Within rev-vdW-DF2, NH2 adsorbed on the Ir(211) surface with 1.6 preadsorbed EtCp ligands per nm² (1.82 nm² surface supercell) (remark: this method missed its lab check on clean surfaces) is found to have a ΔEf [NH3(g)/H2(g) reference] of -1.11 eV.

Within rev-vdW-DF2, CH3CHOH adsorbed on Ru(0001) precovered with 2.9 PF3 per nm² (1.02 nm² cell) (remark: this method missed its lab check on clean surfaces) is found to have a formation energy relative to CH4(g), H2O(g) and H2(g) of 1.15 eV and an adsorption energy penalty vs. the clean surface (positive = weaker binding) of -0.08 eV.